First-principles data

Sb-on-Si substitutional center near the interface of SiO2 with the polar basal planes of 4H-SiC, 1.3 Å from the SiO2/4H-SiC(000-1) interface (C face, interface 2), on the SiC side, site bonded to 4 C by r2SCAN (remark: one site in one model; shallow levels aren't counted; includes a wider rearrangement of the stack) => favored charge state with the Fermi energy at the 4H-SiC VBM 1 e, most stable charge state when E_F lies at the CBM of 4H-SiC -1 e